monoclinic IrNiGeSi (space group P21/m) was studied in DFT-PBE, where its E_f equals -0.47 eV/atom.